Computed values

| Formula | Space group | Method | Result |
|---|---|---|---|
| MgRh3B | Pm-3m, no. 221 | r²SCAN | 400–700 nm absorption cross section per volume of a sphere in water in the small-particle limit 13 μm²/μm³; 700–1350 nm absorption cross section per volume of a sphere in water in the small-particle limit 5.8 μm²/μm³ |
| K2Sc2PaSe6 | C2/m, no. 12 | r2SCAN+rVV10 | m* of holes at 2° from the a-axis 36 m_0 |
| L12 ErPt3 | - | r²SCAN | D(EF) 0.72 per eV per atom |
| NaScB2O5 | P21/c, no. 14 | r²SCAN | ΔHf -2.92 eV/atom |